Simulation summary

crystal, symmetry, functional, atomic volume [Å³/atom]
Sr3PtAu, No. 65, DFT (r2SCAN), 34.0
SrCaInGa, F-43m, DFT (r2SCAN), 28.9
BePtF6, No. 148, DFT (r2SCAN), 10.2
CsMgUBr6, No. 163, r2SCAN+U, 41.5